{"formula": "OH-terminated amorphous SiO₂ (4.1 OH nm⁻²)", "case": "C atom (in C6H20AlN3; bonded to 3 H and N; C-N 1.45 Å; one of 2 alike) of reacted Al(NMe2)3 (turned into C6H20AlN3 (with H2 from the slab, on O)), coverage 0.69 per nm²", "xc": "HSE06 ΔSCF on r2SCAN+rVV10 geometries", "remark": "not checked against measurements; one small patch, and a learned potential made the glass; the surface is metastable, as it has a lower form; other products may be lower", "core-level C 1s binding-energy shift (relative to C bonded to 3 H and N in gaseous Al(NMe2)3) [eV]": 0.05}
{"formula": "Si(100)-(2×1) with every dimer capped by one OH and one H, the OH groups aligned on one side of the row", "case": "C atom (in C6H10; bonded to 2 H and 2 C; one of 2 alike) of reacted 3-hexyne (inserted into a surface Si-Si bond), coverage 0.85 per nm²", "xc": "PBEsol ΔSCF on r2SCAN+rVV10 geometries", "remark": "not checked against measurements; other products may be lower", "core-level C 1s binding-energy shift (relative to C bonded to 2 H and 2 C in gaseous hexyne) [eV]": -1.94}
{"formula": "bare (0001) face of beta-Si₃N₄", "case": "C atom (bonded to 2 C and N) of intact adsorbed aniline, coverage 0.67 per nm²", "xc": "PBEsol ΔSCF on r2SCAN+rVV10 geometries", "remark": "not checked against measurements; the surface is metastable, as it has a lower form", "core-level C 1s binding-energy shift (relative to C bonded to N and 2 C in gaseous aniline) [eV]": -0.16}
{"formula": "bare Ru(0001)", "case": "C atom (bonded to F and 2 C, and to Ru of the surface; C-F 1.38 Å, C-C 1.47 to 1.50 Å, C-surface Ru 2.15 Å) of intact adsorbed hexafluorobutadiene, coverage 0.99 per nm²", "xc": "PBEsol ΔSCF on r2SCAN+rVV10 geometries", "remark": "not checked against measurements", "core-level C 1s binding-energy shift (relative to C bonded to 2 C and F in gaseous C4F6, after adding the adsorbate-free surface's work function) [eV]": -3.26}
{"formula": "hydroxylated monoclinic HfO2(-111), with 2.3 terminal OH and 2.3 bridging OH per nm²", "case": "C atom (bonded to 3 H and C; one of 4 alike) of intact adsorbed SiH3(NiPr2), coverage 0.76 per nm²", "xc": "r2SCAN ΔSCF on r2SCAN+rVV10 geometries", "remark": "not checked against measurements", "core-level C 1s binding-energy shift (relative to C bonded to 3 H and C in gaseous SiH3(NiPr2)) [eV]": -0.69, "initial-state part of the C 1s shift (relative to C bonded to 3 H and C in gaseous SiH3(NiPr2)) [eV]": 0.18, "final-state (screening) part of the C 1s shift (relative to C bonded to 3 H and C in gaseous SiH3(NiPr2)) [eV]": -0.87}
{"formula": "Mo(110), with half a layer of O in threefold hollows (2×1)", "case": "C atom (in C2H5; bonded to 3 H and C) of reacted ZnEt2 (split into C2H5Zn (on Mo) and C2H5 (on Mo)), coverage 0.89 per nm²", "xc": "PBEsol ΔSCF on r2SCAN+rVV10 geometries", "remark": "not checked against measurements; other products may be lower", "core-level C 1s binding-energy shift (relative to C bonded to 3 H and C in gaseous ZnEt2, after adding the adsorbate-free surface's work function) [eV]": -1.13}
{"formula": "bare (111)-oriented aluminum surface", "case": "C atom (bonded to H and 2 C; one of 5 alike) of intact adsorbed aniline, coverage 0.91 per nm²", "xc": "r2SCAN ΔSCF on r2SCAN+rVV10 geometries", "remark": "not checked against measurements", "core-level C 1s binding-energy shift (relative to C bonded to H and 2 C in gaseous aniline, 1.39 and 1.39 Å from its heavy neighbours, after adding the adsorbate-free surface's work function) [eV]": -1.17, "initial-state part of the C 1s shift (relative to C bonded to H and 2 C in gaseous aniline, 1.39 and 1.39 Å from its heavy neighbours, after adding the adsorbate-free surface's work function) [eV]": 1.27, "final-state (screening) part of the C 1s shift (relative to C bonded to H and 2 C in gaseous aniline, 1.39 and 1.39 Å from its heavy neighbours, after adding the adsorbate-free surface's work function) [eV]": -2.44}
{"formula": "heterostructure of SiO₂ on 4H-SiC with (11̄00) substrate orientation", "case": "C atom (bonded to 1 O at 1.47 Å and 3 Si at 1.87 to 1.90 Å; 1.1 Å into the 4H-SiC from the interface) in a stack", "xc": "HSE06 ΔSCF", "remark": "atoms' shifts narrowly missed their lab check; one small model of the interface", "core-level C 1s binding-energy shift (relative to the mean line inside the 4H-SiC) [eV]": 1.49}
{"formula": "bare (111)-oriented iridium surface", "case": "C atom (bonded to 3 H and O) of intact adsorbed MeOH, coverage 0.98 per nm²", "xc": "PBEsol ΔSCF on r2SCAN+rVV10 geometries", "remark": "not checked against measurements", "core-level C 1s binding-energy shift (relative to C bonded to 3 H and O in gaseous MeOH, after adding the adsorbate-free surface's work function) [eV]": -1.01}
{"formula": "bare W(110)", "case": "C atom (bonded to 3 H and C) of intact adsorbed EtSH, coverage 0.88 per nm²", "xc": "r2SCAN ΔSCF on r2SCAN+rVV10 geometries", "remark": "not checked against measurements; at best metastable, as a reacted form is lower; a charge-transfer final state, so the main line may lie higher", "core-level C 1s binding-energy shift (relative to C bonded to 3 H and C in gaseous EtSH, after adding the adsorbate-free surface's work function) [eV]": -0.68, "final-state (screening) part of the C 1s shift (relative to C bonded to 3 H and C in gaseous EtSH, after adding the adsorbate-free surface's work function) [eV]": -1.93}
{"formula": "InGaZnO₄ (amorphous, bare surface)", "case": "C atom (bonded to 3 H and Si; one of 2 alike) of intact adsorbed SiMe2(NMe2)2, coverage 0.86 per nm²", "xc": "r2SCAN ΔSCF on r2SCAN+rVV10 geometries", "remark": "not checked against measurements; one small patch, and a learned potential made the glass", "core-level C 1s binding-energy shift (relative to C bonded to 3 H and Si in gaseous SiMe2(NMe2)2) [eV]": 1.17, "initial-state part of the C 1s shift (relative to C bonded to 3 H and Si in gaseous SiMe2(NMe2)2) [eV]": 2.35, "final-state (screening) part of the C 1s shift (relative to C bonded to 3 H and Si in gaseous SiMe2(NMe2)2) [eV]": -1.18}
{"formula": "bare TiN (100) substrate", "case": "C atom (bonded to H and 2 C; one of 4 alike) of intact adsorbed benzotriazole, coverage 0.86 per nm²", "xc": "r2SCAN ΔSCF on r2SCAN+rVV10 geometries", "remark": "not checked against measurements", "core-level C 1s binding-energy shift (relative to C bonded to H and 2 C in gaseous benzotriazole, 1.38 and 1.40 Å from its heavy neighbours, after adding the adsorbate-free surface's work function) [eV]": -3.32, "initial-state part of the C 1s shift (relative to C bonded to H and 2 C in gaseous benzotriazole, 1.38 and 1.40 Å from its heavy neighbours, after adding the adsorbate-free surface's work function) [eV]": -0.35, "final-state (screening) part of the C 1s shift (relative to C bonded to H and 2 C in gaseous benzotriazole, 1.38 and 1.40 Å from its heavy neighbours, after adding the adsorbate-free surface's work function) [eV]": -2.97}
{"formula": "bare NiAl (110) substrate", "case": "C atom (in CF; bonded to F, and to 2 Ni and 2 Al of the surface) of reacted CF2 (split into CF (on Al and Ni) and F (on Al)), coverage 1.08 per nm²", "xc": "r2SCAN ΔSCF on r2SCAN+rVV10 geometries", "remark": "not checked against measurements; other products may be lower", "core-level C 1s binding-energy shift (relative to C bonded to 2 F in gaseous CF2, after adding the adsorbate-free surface's work function) [eV]": -8.98, "initial-state part of the C 1s shift (relative to C bonded to 2 F in gaseous CF2, after adding the adsorbate-free surface's work function) [eV]": -2.63, "final-state (screening) part of the C 1s shift (relative to C bonded to 2 F in gaseous CF2, after adding the adsorbate-free surface's work function) [eV]": -6.35}
{"formula": "bare (111)-oriented rhodium surface", "case": "C atom (bonded to 3 H and N; one of 9 alike) of intact adsorbed Ta(NMe2)5, coverage 1.01 per nm²", "xc": "r2SCAN ΔSCF on r2SCAN+rVV10 geometries", "remark": "not checked against measurements; at best metastable, as a reacted form is lower; the hole is probably overscreened in this small cell; a charge-transfer final state, so the main line may lie higher", "core-level C 1s binding-energy shift (relative to C bonded to 3 H and N in gaseous Ta(NMe2)5, after adding the adsorbate-free surface's work function) [eV]": 0.18, "final-state (screening) part of the C 1s shift (relative to C bonded to 3 H and N in gaseous Ta(NMe2)5, after adding the adsorbate-free surface's work function) [eV]": -1.60}
{"formula": "alpha-Al₂O₃", "case": "F–C defect pair (F_{O}–C_{Al}), charge 0, atom: C with 3 O at 1.49 to 1.52 Å and 1 Al at 2.11 Å, part of the defect", "xc": "PBEsol ΔSCF on r2SCAN geometries", "remark": "such values missed their lab check; less sure, as charge may have moved towards the hole", "core-level C 1s binding-energy shift (relative to C on Al's site at charge +1) [eV]": -3.86}
{"formula": "bare RuAl (110) substrate", "case": "C atom (bonded to H, 2 C and Ru; one of 4 alike) of intact adsorbed tricarbonyl(1,3-cyclohexadiene)ruthenium, coverage 1.00 per nm²", "xc": "r2SCAN ΔSCF on r2SCAN+rVV10 geometries", "remark": "not checked against measurements", "core-level C 1s binding-energy shift (relative to C bonded to H, 2 C and Ru in gaseous Ru(chd)(CO)3, 1.43, 1.51 and 2.22 Å from its heavy neighbours, after adding the adsorbate-free surface's work function) [eV]": -1.59, "initial-state part of the C 1s shift (relative to C bonded to H, 2 C and Ru in gaseous Ru(chd)(CO)3, 1.43, 1.51 and 2.22 Å from its heavy neighbours, after adding the adsorbate-free surface's work function) [eV]": 0.59, "final-state (screening) part of the C 1s shift (relative to C bonded to H, 2 C and Ru in gaseous Ru(chd)(CO)3, 1.43, 1.51 and 2.22 Å from its heavy neighbours, after adding the adsorbate-free surface's work function) [eV]": -2.18}
{"formula": "clean CoSi₂(111) surface with Si–Co–Si trilayer termination", "case": "C atom (bonded to 3 H and Al; one of 2 alike) of intact adsorbed AlMe2Cl, coverage 0.91 per nm²", "xc": "RPBE ΔSCF on r2SCAN+rVV10 geometries", "remark": "not checked against measurements; at best metastable, as a reacted form is lower", "core-level C 1s binding-energy shift (relative to C bonded to 3 H and Al in gaseous AlMe2Cl, after adding the adsorbate-free surface's work function) [eV]": -2.18}
{"formula": "bare AlN(10-10)", "case": "C atom (bonded to 3 H and Al, and to Al of the surface) of intact adsorbed AlMe2Cl, coverage 1.08 per nm²", "xc": "PBEsol ΔSCF on r2SCAN+rVV10 geometries", "remark": "not checked against measurements; at best metastable, as a reacted form is lower", "core-level C 1s binding-energy shift (relative to C bonded to 3 H and Al in gaseous AlMe2Cl) [eV]": -0.65}
{"formula": "bare (0001)-oriented cobalt surface", "case": "C atom (bonded to F and 2 C, and to Co of the surface) of intact adsorbed hexafluorobutadiene, coverage 1.19 per nm²", "xc": "RPBE ΔSCF on r2SCAN+rVV10 geometries", "remark": "not checked against measurements", "core-level C 1s binding-energy shift (relative to C bonded to 2 C and F in gaseous C4F6, after adding the adsorbate-free surface's work function) [eV]": -2.95}
{"formula": "bare (110)-oriented tantalum surface", "case": "C atom (in C2H3O; bonded to O and C, and to 3 Ta of the surface) of reacted acetic acid (split into C2H3O (on Ta) and OH (on Ta)), coverage 0.81 per nm²", "xc": "PBEsol ΔSCF on r2SCAN+rVV10 geometries", "remark": "not checked against measurements; other products may be lower", "core-level C 1s binding-energy shift (relative to C bonded to 2 O and C in gaseous AcOH, after adding the adsorbate-free surface's work function) [eV]": -5.38}
{"formula": "bare monoclinic ZrO2(-111)", "case": "C atom (in C5HF6O2; bonded to H and 2 C) of reacted hexafluoroacetylacetone (enol) (split into C5HF6O2 (on Zr) and H (on O)), coverage 0.75 per nm²", "xc": "PBEsol ΔSCF on r2SCAN+rVV10 geometries", "remark": "not checked against measurements; other products may be lower", "core-level C 1s binding-energy shift (relative to C bonded to H and 2 C in gaseous Hhfac) [eV]": -1.50}
{"formula": "bare MgO (100) substrate", "case": "C atom (bonded to 2 H, O and C) of intact adsorbed EtOH, coverage 0.71 per nm²", "xc": "PBEsol ΔSCF on r2SCAN+rVV10 geometries", "remark": "not checked against measurements", "core-level C 1s binding-energy shift (relative to C bonded to 2 H, O and C in gaseous EtOH) [eV]": -1.06}